Computed values

CoSc2Si2(20-1) surface in C2/m by r2SCAN => WF 3.2 eV
Cr3Se2Te(10-12) surface in P63/mmc by r2SCAN+rVV10 => WF 4.6 eV
Li5NbP3(010) surface in Imm2 by r2SCAN => WF 3.0 eV
RuSb2O6 in P42/mnm, (001) surface by r2SCAN => WF 4.6 eV
FeScSi(102) surface in Pnma by r2SCAN => WF 3.6 eV
BaGe2 (barium digermanide) in P-3m1, (10-11) face by r2SCAN => WF 3.0 eV
Fe2GeMnOsTa(010) surface in Cmc21 by r2SCAN+rVV10 => WF 4.4 eV
Mn2Co3Al in Cmmm, (131) surface by r2SCAN => WF 4.6 eV